DFT results

In3Ag2Co2Sb3 (P3m1, No. 156), -2.4% uniaxial strain along [1-100]; HSE06 hybrid DFT; density of states N(E) averaged over approximately EF ± 0.2 eV: 0.368 states/eV per atom; energy relative to the unstrained structure: 1.821 meV atom⁻¹; σ_uniaxial (tensile > 0): -1.285 GPa
B20 MnSi, at 15 GPa; r2SCAN meta-GGA; net magnetic moment μ: 0.50 μ_B/atom; vs expt.: MnSi (B20, P213) at ambient pressure: saturation moment per atom = 0.2 μB (spontaneous moment per Mn; helimagnetic in zero field)
Hf2Ti2Al3 (P6/mmm), +1.5% uniaxial strain along [1-100]; DFT (PBEsol); density of states N(E) averaged over approximately EF ± 0.2 eV: 0.514 states/eV per atom; energy relative to the unstrained structure: 2.481 meV atom⁻¹; σ_uniaxial (tensile > 0): 3.195 GPa
HfSnO4 (P-4m2, No. 115), at 6 GPa; PET-MAD-S 1.6 (machine-learned potential); mean atomic volume: 11.0 Å³/atom
CaNiO2 (P4/mmm, No. 123); DFT (PBEsol); n at 193 nm: 1.740; optical extinction coefficient at a wavelength of 193 nm: 0.818
CaMg2Hf9N3 (P-3m1, No. 164); DFT (PBEsol); density of states N(E) averaged over approximately EF ± 0.4 eV: 0.604 states/eV per atom
KBaHgSb (P4/nmm, No. 129); HSE06 hybrid DFT (remark: doubtful); optical extinction coefficient at a wavelength of 589 nm: 1.976
HfTa2CrC3 (R3m, No. 160); PET-OMat-S (machine-learned potential); bulk modulus B: 204 GPa